Calculated properties

Formula  Space group  Case  Theory  Remark  Result
hexagonal Li2NbVS4  P-6m2  -  TM  doubtful: the cell isn't fully relaxed  atomic volume 14.8 A^3/atom
rhombohedral cesium hexafluorobromate  R-3m  -1.5% [0001] uniaxial strain  DFT-HSE06  -  unit cell dimension a 5.887 Å; c lattice constant 15.81 Å; density 3.432 g/cm^3; mean NN distance 2.047 Å; minimum first-shell distance around Cs 3.335 Å; first-shell Cs bond distance (max.) 3.335 Å